Simulation summary

With r2SCAN+rVV10//rev-vdW-DF2, we obtain for C2H6 adsorbed on Si-terminated ZrSi2(021) (axes c < a < b) (remark: the same calculation in rev-vdW-DF2 missed its lab check on binding energies) a harmonic free energy of adsorption at 10 Pa and 200 °C of 0.73 eV, a harmonic free energy of adsorption at 10 Pa and 300 °C of 0.91 eV and a harmonic free energy of adsorption at 10 Pa and 400 °C of 1.09 eV.
With r2SCAN+rVV10, we obtain for a slab model of the orthorhombic Pbcn HfO2 (100) surface (free-standing, 6 cation layers) (indexed on a 4.9 × 5.7 × 5.2 Å cell, with 1 HF taken up on each face per 30 Å² cell) (remark: not checked against measurements) a mean d(M–OH) for surface OH bonded to 2 cations of 2.10 Å and an average Bader charge of surface OH bonded to 2 cations of -0.65 e.
With DD-PBE0, we obtain for N occupying the oxygen site in amorphous 2:1:3 In-Ga-Zn oxide (at an O site originally bonded to Ga at 1.78 Å, Zn at 1.88 Å, Zn at 1.97 Å) (remark: a learned potential made the glass; not checked against measurements, and a related check on crystals missed; one site in one model) an Ec − ε(+/−) of 0.68 eV and an ε(+/−) − Ev of 2.35 eV.
Calculations on an O atom (bonded to 3 In; 2.91 Å from the defect) at an O vacancy (charge +2; the missing O was bonded to 4 In; nearest metals In at 2.3 Å, In at 2.5 Å, In at 2.6 Å, In at 2.7 Å and Zn at 3.2 Å) in non-crystalline In-Zn oxide of metal composition In:Zn = 5:1 with r²SCAN (remark: such values missed their lab check; a learned potential made the glass) yield a nuclear quadrupole coupling constant C_Q of ¹⁷O of 4.53 MHz and a η (EFG) of 0.60.
With PW6B95-D3(BJ)//ωB97X-D3(BJ), we obtain for the metathesis reaction Co(CH2CHCH2)(CO)3 + Si2H6 → CoH(CO)3 + CH2CHCH2SiH2SiH3 in the gas phase (remark: not checked against measurements; DFT didn't confirm the whole path; a structure keeps a stray imaginary mode; part of the path wasn't followed, so the barrier may be higher) a Δ‡H at 298 K referenced to the separated reactants (singlet reaction path) of 121.3 kJ/mol.
With harmonic transition-state theory on r2SCAN+rVV10//rev-vdW-DF2, we obtain for the dissociation step *CCCCC → *CCCC + *C on the (110) facet of RhAl terminated by both Al and Rh (remark: the same calculation in rev-vdW-DF2 missed its lab check on barriers) a decadic logarithm of the forward rate coefficient in s⁻¹ at 200 °C of -9.5, a decadic logarithm of the forward rate coefficient in s⁻¹ at 300 °C of -5.7, a decadic logarithm of the forward rate coefficient in s⁻¹ at 400 °C of -3.0 and a log10 of the reverse reaction rate per site in s⁻¹ at unit coverages and 300 °C of 1.7.
Calculations on N2H4 adsorbed on Mo(110) precovered with 2.3 (Cp) per nm² (1.75 nm² cell) with RPBE//rev-vdW-DF2 (remark: the same calculation in rev-vdW-DF2 missed its lab check on clean surfaces; the clean surface's cell may differ in width) yield a ΔE_ads relative to the clean surface (positive = weaker adsorption) of 0.75 eV.
Calculations on cation-deficient rocksalt AlN with 6.25% Zr and 2.08% compensating vacancies on the cation sublattice (stress-free, one quasi-random Al44Zr3N48 cell) with r2SCAN+rVV10 yield an average effective coordination number of Zr of 5.8, an average bond length of Zr of 2.130 Å, an average effective coordination number of Al of 5.9, an average bond length of Al of 2.028 Å, an average effective coordination number of N of 5.8 and an average bond length of N of 2.034 Å.
Calculations on the reaction O-H* + AlHMe2 → O-AlHMe* + CH4 (AlHMe2 = hydridodimethylaluminium) on methylated amorphous SiO2 with 2.8 Si-CH3/nm² and 1.4 OH/nm² (model of SiOCH) (1.45 nm² cell) with r2SCAN+rVV10 (remark: one patch of a glass that a learned potential made; the slab may have a lower form) yield a q_Bader of the reacting O atom at the transition state of -1.57 e, a q_Bader of the reacting H atom at the transition state of 0.54 e, a q_Bader of the reacting Al atom at the transition state of 2.40 e and a q_Bader of the reacting C atom at the transition state of -0.70 e.
With r2SCAN with semicore states, we obtain for a Zn atom (bonded to 4 O at 1.98 to 2.00 Å) in non-crystalline InGaZnO4 formed by cooling at 3 kelvin per picosecond (defect-free, quenched sample 7) (remark: such values missed their lab check; a learned potential made the glass) a C_Q(⁶⁷Zn) of -15.0 MHz.
With CCSD(T)//PBE0-D3(BJ), we obtain for the gas-phase reaction Al(CH2CHCH2)(CH3)2 → AlH(CH3)2 + CH2CCH2 (remark: the same calculation in ωB97M-V missed its lab check) an enthalpy of reaction at 298 K of 168.9 kJ/mol.
Calculations on an O atom (bonded to 1 Ga at 1.97 Å, 2 Zn at 1.98 to 1.99 Å and 1 In at 2.07 Å; 1.0 Å into the amorphous InGaZnO4 from the interface) in a stack of amorphous SiO2 on amorphous InGaZnO4 with HSE06 ΔSCF (remark: atoms' shifts narrowly missed their lab check; one small model of the interface) yield an O 1s core-electron binding energy shift (ΔCEBE), with the a-InGaZnO4 interior average set to zero of 0.03 eV.